{"formula": "CuHg2AlS4", "sg": "I-4", "xc": "r2SCAN+rVV10", "shear modulus [GPa]": 23, "Young's modulus [GPa]": 62}
{"formula": "ZrW2O8", "sg": "C2/c", "xc": "r2SCAN", "shear modulus [GPa]": 44, "Young's modulus [GPa]": 115}
{"formula": "VIrBe4", "sg": "F-43m", "xc": "PBEsol", "shear modulus [GPa]": 165, "Young's modulus [GPa]": 392}
{"formula": "Cu2Nb8O21", "sg": "C2/m", "xc": "r2SCAN", "shear modulus [GPa]": 87, "Young's modulus [GPa]": 231}
{"formula": "MgZn2-type KNa2", "xc": "r2SCAN", "shear modulus [GPa]": 3, "Young's modulus [GPa]": 7}
{"formula": "Nb5Si4", "sg": "P4_12_12", "xc": "r2SCAN", "shear modulus [GPa]": 99, "Young's modulus [GPa]": 254}
{"formula": "V4AlSiC2", "sg": "P-6m2", "xc": "r2SCAN", "shear modulus [GPa]": 134, "Young's modulus [GPa]": 328}
{"formula": "CrTi3Te6", "sg": "R-3", "xc": "r2SCAN", "shear modulus [GPa]": 29, "Young's modulus [GPa]": 70}
{"formula": "Y4Ni3Ir", "sg": "Pmm2", "xc": "r2SCAN", "shear modulus [GPa]": 28, "Young's modulus [GPa]": 76}
{"formula": "double perovskite Ba2MgWO6", "sg": "Fm-3m", "xc": "r2SCAN", "shear modulus [GPa]": 82, "Young's modulus [GPa]": 205}
{"formula": "DyTiSbO6", "sg": "Pna2_1", "xc": "r2SCAN", "shear modulus [GPa]": 101, "Young's modulus [GPa]": 258}
{"formula": "O1-CoO2", "sg": "P-3m1", "xc": "r2SCAN+U+rVV10", "shear modulus [GPa]": 44, "Young's modulus [GPa]": 111}
{"formula": "neltnerite (CaMn6SiO12)", "xc": "r2SCAN+U", "shear modulus [GPa]": 63, "Young's modulus [GPa]": 169}
{"formula": "Pb2Y2O7", "sg": "Fd-3m", "xc": "r2SCAN", "shear modulus [GPa]": 78, "Young's modulus [GPa]": 201}
{"formula": "Co3P", "sg": "I-4", "xc": "r2SCAN", "shear modulus [GPa]": 77, "Young's modulus [GPa]": 206}
{"formula": "Zr2Fe2Ni5", "sg": "C2/m", "xc": "r2SCAN", "shear modulus [GPa]": 67, "Young's modulus [GPa]": 180}